1. alpha-titanium (space group P6$_{3}$/mmc, hexagonal), (10$\bar{1}$1) slab, 11.0 Å film: DFT (LDA) density of states within about 0.2 eV of the Fermi level 1.745 states/eV per atom
2. Fe$_{8}$Pt (space group I4/mmm, tetragonal): vdW-DF2 density of states within about 0.2 eV of the Fermi level 1.053 states/eV per atom, spin polarisation near the Fermi level 16.95 %, largest spin moment on one atom 2.285 μB
3. TaRuSi (space group P2$_{1}$/m, monoclinic), (010) slab, 5.6 Å film: HISS+SOC density of states within about 0.2 eV of the Fermi level 0.466 states/eV per atom
4. diindium selenide (space group Cmcm, orthorhombic), (001) slab, 15.0 Å film: DFT (LDA) density of states within about 0.2 eV of the Fermi level 0.217 states/eV per atom